{"compound": "RhPd₃As₈", "space_group": "R-3", "method": "LDA", "remark": "doubtful: it includes the strain energy of another functional's geometry", "formation energy per atom [eV atom⁻¹]": -0.39}
{"compound": "ordered CdS₀.₂₅Se₀.₅Te₀.₂₅", "space_group": "I-42m", "method": "HSE06", "formation energy per atom [eV atom⁻¹]": -0.72}